Computed values

Mn$_{2}$Au$_{10}$AlIn in I4/mmm, spins ferromagnetic | DFT-PBEsol | energy of formation: -0.05 eV per atom